Calculated properties

crystal	space group	case	functional	remark	result
trigonal PdPtNiTe6	P312, #149	-	r²SCAN	-	atomic volume 24.8 Å3/atom
trigonal NbSn3S8	P3m1, #156	antimony incorporated on the sulfur sublattice (site 3 of 8), substitution level 1/24	BEEF-vdW	doubtful: the cells may differ in a second way, such as a distortion that only some of them made, so their differences needn't come from the stated change	substitution energy 2.09 eV
cubic Li2RhGa	F-43m, #216	neutral rhodium vacancy, 32-atom host supercell	r²SCAN	-	mean radial shift ⟨Δr⟩ of the defect's first neighbours (negative if inward) -0.032 angstrom; maximum atomic displacement in the host lattice 0.216 angstrom
tetragonal CsNiC2N2Br	I4/mmm, #139	-	LAK	doubtful: it includes the strain energy of another functional's geometry	formation energy -0.57 eV atom⁻¹
CsInVCl6	P312	-	r²SCAN+rVV10	not the ground state	atomic volume 31.4 Å3/atom
rhombohedral La2PAs	R-3m, #166	(11-20)-oriented surface, 8.5 Å thick film	GGA-PBEsol	-	conduction band minimum below the vacuum level 3.26 eV
monoclinic InAlS3	C2/m, #12	neutral aluminum-on-indium antisite, 30-atom host supercell	r²SCAN+D3(BJ)	-	mean radial shift ⟨Δr⟩ of the defect's first neighbours (negative if inward) -0.172 angstrom; maximum atomic displacement in the host lattice 0.247 angstrom
tetragonal RhPdAs	P4/nmm, #129	(100)-oriented surface, 3.9 Å thick film	HSE06	-	N(E) within ~0.2 eV of EF 0.312 states/eV per atom
orthorhombic Hf2Zr2NbN5	Imm2, #44	(010)-oriented surface, 4.5 Å thick film	r²SCAN	-	work function φ 2.84 eV
orthorhombic calcium difluoride	Pnma, #62	gadolinium incorporated on the calcium sublattice, substitution level 1/8	GGA-PBEsol	-	lattice constant a 5.962 angstrom; b-axis length 3.588 angstrom; cell parameter along the c axis 7.005 angstrom; average nearest-neighbor distance at the 7-coordinate dopant site 2.390 angstrom; atomic volume change ΔΩ/Ω0 2.405 %
AgCu4AuSn2	Amm2	Zn substituting for Ag, 1 in 4	HSEsol	-	N(E) within ~0.4 eV of EF 0.210 states/eV per atom
IrRhAl2	Fm-3m	(110) surface, 4.2 Å film	BEEF-vdW	doubtful: it includes the strain energy of another functional's geometry	specific surface energy 2.10 J/m^2
W3MoS4Te4	-	iodine incorporated on the sulfur sublattice (site 2 of 2) in a sheet, substitution level 1/12	HISS	doubtful	ionization energy 4.51 eV
monoclinic Ti4NbNi3Ge4	Pm, #6	neutral nickel-on-titanium antisite (next to 5 Ge), vs. pure elements, 24 atoms/cell	GGA-PBEsol	-	defect formation energy 1.66 eV
SrCu2As2	-	slab model of the (100) surface, ~11 Å thick, indexed on the ordered crystal's axes, outermost Cu replaced by Pd	GGA-PBEsol	-	work function φ 4.11 eV
tetragonal W5Ge4Si6	I4mm, #107	-	r²SCAN	-	C33 500.4 GPa; C44 198.7 GPa; Poisson's ratio (Hill) 0.164
rhombohedral Ti2RhC	R-3m, #166	-	r²SCAN-L	-	N(E) within ~0.4 eV of EF 0.672 states/eV per atom
orthorhombic BeZn4Se3Te2	Imm2, #44	(100)-oriented surface, 8.1 Å thick film	r²SCAN+SOC	doubtful: it includes the strain energy of another functional's geometry	specific surface energy 0.34 J/m^2
tetragonal TiGeO4	I-4m2, #119	(100)-oriented surface, 9.3 Å thick film	MACE-MPA-0 (machine-learned potential)	-	specific surface energy 0.84 J/m^2
CaNiPN	P4/nmm	-	r²SCAN+rVV10	-	atomic volume 13.3 Å3/atom
orthorhombic Ti2PtAl3	Cmmm, #65	neutral platinum vacancy, vs. pure elements, 36 atoms/cell	HSE06	doubtful: it includes the strain energy of another functional's geometry	defect formation energy 4.14 eV
TaVB3	Cmcm	neutral V vacancy, 50-atom cell, from the pure elements	HSE06	doubtful: it includes the strain energy of another functional's geometry	defect formation energy 3.95 eV
tetragonal Sc4PdAg3	P4/mmm, #123	-	GGA-PBEsol	without LO-TO splitting	top zone-centre optical mode 236 1/cm
trigonal CaMn2O8	P-3m1, #164	-	r²SCAN+rVV10	-	atomic volume 14.0 Å3/atom